Formula & Space group & Functional & Lowest ω$_{opt}$(Γ) (< 0 if imaginary) [cm-1] \\
\hline
Mg$_2$LaNbO$_6$ & #225 & SevenNet-l3i5 (machine-learned potential) & -273.7 \\